Simulation summary

| compound | case | functional | remark | result |
|---|---|---|---|---|
| α-cristobalite SiO2(101) with 4.9 single silanols per nm² | etch step (*CH2)SiF2(CH3) + HF(g) + H2O(g) → *CH3 + H2O(g) + SiF3(CH3)(g) (HF breaking the last Si-C back bond, with H2O as the proton's relay), 1.63 nm² cell | transition-state theory on HSE06-D3(BJ)//r2SCAN+rVV10 | r2SCAN+rVV10 missed its lab check on barriers | log10 of the rate constant (s⁻¹) from the adsorbed state at 25 °C -22.2; log10 of the rate constant (s⁻¹) from the adsorbed state at 250 °C -7.6; log10 of the rate constant (s⁻¹) from the adsorbed state at 600 °C 0.2 |
| amorphous Si3N4 with 4.3 NH2 and 4.3 NH per nm² | etch step (*N)2Si(OH)2 + H2O(g) + H2O(g) → (*N)Si(OH)3 + *NH + H2O(g) (H2O breaking the Si-N back bond, with a second H2O as the proton's relay; once the site has reacted with 1 H2O), at the Si that starts bonded to O at 1.63, O at 1.66, N at 1.75 and N at 1.79 Å, whose 1.75 Å bond breaks, 1.16 nm² cell | transition-state theory on HSE06-D3(BJ)//r2SCAN+rVV10 | r2SCAN+rVV10 missed its lab check on barriers; its edge-sharing tetrahedra may be unusually reactive; one patch of a glass that a learned potential made; one site of one small amorphous model; the surface is metastable, as it has a lower form | log10 of the rate constant in s⁻¹ for reaction from the adsorbed state at 25 °C -21.2; log10 of the rate constant in s⁻¹ for reaction from the adsorbed state at 250 °C -7.2; log10 of the rate constant in s⁻¹ for reaction from the adsorbed state at 600 °C 0.2 |